Calculated properties

| Crystal | Space group | System | Theory | Remark | Result |
|---|---|---|---|---|---|
| ZrPd12Bi3 | P4/mmm | neutral Pd vacancy (site 3 of 5), 32-atom cell, from the pure elements | PET-OMat-S (machine-learned potential) | - | defect formation energy 0.8 eV |
| Mg₃CdZn₄O₈ | No. 156 | neutral O vacancy defect (site 6 of 8), 48-atom supercell, elemental reference states | MACE-MPA-0 (machine-learned potential) | - | defect formation energy 5.2 eV |
| Ba4SSe3 | R-3m | (11-20) surface, 6.9 Å film | LDA | doubtful: it includes the strain energy of another functional's geometry | surface energy 0.9 J/m² |
| MgCN2 | P63/mmc | B substituting for C, 25% B | GGA-PBEsol | - | calculated widest gap near the Fermi level 3.155 eV; calculated gap between filled and empty levels 0.000 eV |